{"formula": "Sb₂SeTe₂", "case": "atomically thin sheet, uniaxial strain ε_xx = +0.5%, x ∥ shortest lattice vector", "xc": "DFT-PBEsol", "calculated VBM–CBM gap [eV]": 0.8}
{"formula": "TiMo2ReS8", "sg": "P3m1", "xc": "PBE+D3(BJ)", "atomic volume [Å^3/atom]": 17}
{"formula": "Ca₂RuO₄", "sg": "Cmce", "case": "under uniaxial strain of +1.5% in the [010] direction", "xc": "DFT-PBEsol", "magnetic moment [Bohr magnetons per atom]": 0.2}
{"formula": "CsRbSr₂I₆", "sg": "P4/mmm", "xc": "DFT-PBEsol", "cell parameter a [angstrom]": 6.333, "cell parameter along the c axis [angstrom]": 12.67, "density [g/cm³]": 3.776, "mean nearest-neighbour (NN) spacing [angstrom]": 3.427, "min. Cs–1NN distance [angstrom]": 4.478, "d_max from Cs to its first coordination shell [angstrom]": 4.489}
{"formula": "SnSi₅C₆", "sg": "P3m1", "xc": "DFT-PBE", "harmonic mean of the directional hole effective masses [m_0]": 0.618, "Hill-averaged shear modulus G_H [GPa]": 155.3, "VRH-averaged elastic modulus E [GPa]": 366.8, "C11 [GPa]": 417.2, "C12 [GPa]": 95.40}
{"formula": "AlB2-type ScB₂", "sg": "P6/mmm", "xc": "DFT-r2SCAN", "C13 [GPa]": 66.02, "C33 [GPa]": 394.0, "C44 [GPa]": 188.2, "Voigt-Reuss-Hill Poisson ratio ν_VRH": 0.116, "polycrystalline longitudinal elastic wave velocity v_l [km s⁻¹]": 11.30, "shear sound speed (polycrystalline) [km s⁻¹]": 7.451}
{"formula": "In₅GaAs₆", "sg": "P4̄m2", "xc": "optB88-vdW", "remark": "without LO-TO splitting", "top zone-centre optical mode [cm^-1]": 254}
{"formula": "NaBiO2", "sg": "C2/c", "xc": "MACE-MPA-0 (machine-learned potential)", "min. optical phonon freq. at Γ (imag. as negative) [cm^-1]": 80.71}